Calculated properties

Q: What does PET-OMat-S (machine-learned potential) give for Cr3MoO12 (Cmmm)?
A: The lowest q = 0 optical phonon frequency ν_opt (minus sign if imaginary) is -247.1 cm^-1.